When Cd substituting for Al (site 2 of 3) in Al2O3 in R-3 (1 in 16) is calculated with PBEsol, the net spin moment of the cell is 1 μB and the largest spin moment on one atom is 0.105 μB.
When AuCu$_{2}$(11$\bar{2}$0) in P$\bar{3}$m1 (5.4 Å film) is calculated with LDA, the mean distance to the nearest neighbour is 2.418 Å, the distance between the film's outermost nuclei is 4.145 Å and the shortest distance between two atoms is 2.347 Å.
When a (11-20) film of Ca$_{2}$N (about 9 Å thick, with Ba for the outermost Ca) is calculated with r2SCAN+rVV10, the density of states within about 0.2 eV of the Fermi level is 0.333 states/eV per atom.
When HgZnSSe(11$\bar{2}$0) in P3m1 (8.0 Å film) is calculated with PBE, the ionization potential is 5.6 eV.